{"formula": "Pb4Sn4Se3Te5", "sg": "Cm", "xc": "hybrid DFT (HSE06)", "calculated largest eigenvalue gap in the neighborhood of the Fermi level [eV]": 0.589, "calculated energy of the lowest unoccupied state relative to the highest occupied state [eV]": 0.589}
{"formula": "PS₂Y₃", "sg": "C2/m, #12", "xc": "DFT (PBEsol)", "formation energy from the elements [eV per atom]": -2.04}
{"formula": "AsIn₃NSb", "sg": "Cm, #8", "xc": "PET-OMAD-S (machine-learned potential)", "bulk modulus B [GPa]": 58}
{"formula": "Sr2CaO3", "sg": "P-3m1", "case": "(10-10) surface, 6.1 Å film", "xc": "hybrid DFT (HSE06)", "E_vac − E_VBM [eV]": 4.08}
{"formula": "Ba₃Nb₄O₁₂", "sg": "Im3̄m, #229", "case": "Hᵢ× defect, 38-atom simulation cell", "xc": "DFT (r2SCAN)", "remark": "doubtful: the k-mesh, or the interpolation on it, may be too coarse", "DOS within ~0.4 eV of EF [states/eV per atom]": 0.206}
{"formula": "AlGe₂La", "sg": "Cmcm, #63", "case": "(001) surface plane, film 7.1 angstroms in thickness", "xc": "hybrid DFT (HSE06)", "workfunction [eV]": 3.48}
{"formula": "CoRuSi₂Sr₂", "sg": "P4̄m2, #115", "case": "V_{Si}× defect, 24-atom simulation cell", "xc": "DFT (PBEsol)", "DOS within ~0.4 eV of EF [states/eV per atom]": 0.711}
{"formula": "Y6CoNiTe2", "sg": "Pm", "xc": "hybrid DFT (HSE06)", "DOS within ~0.4 eV of EF [states/eV per atom]": 0.651, "formation energy referenced to the P21/m phases of Y₃CoTe and Y₃NiTe [meV/atom]": 7.275}
{"formula": "AuNb₂", "sg": "P4/nmm, #129", "case": "(100) surface plane, film 5.0 angstroms in thickness", "xc": "hybrid DFT (HSE06)", "remark": "doubtful: it includes the strain energy of another functional's geometry", "surface energy per unit area [J/m^2]": 2.12}
{"formula": "Fr₂I₄Sn", "case": "film, in (100) orientation,, ~12 Å thick, indexed on the ordered crystal's axes, outermost I replaced by Cl", "xc": "DFT (r2SCAN)", "calculated minimum direct band gap [eV]": 1.780}
{"formula": "CaMnSe₃Sr", "sg": "Cmcm, #63", "case": "Fe_{Mn} defect, substituted fraction x = 1/6", "xc": "vdW-DF", "remark": "not the ground state", "net μ_spin per cell [μB]": 29, "max. atomic spin moment ms [μB]": 4.251}
{"formula": "Ru₄Ti₅W", "sg": "P4/mmm, #123", "case": "(101) surface plane, film 9.0 angstroms in thickness", "xc": "hybrid DFT (HSE06)", "workfunction [eV]": 3.54}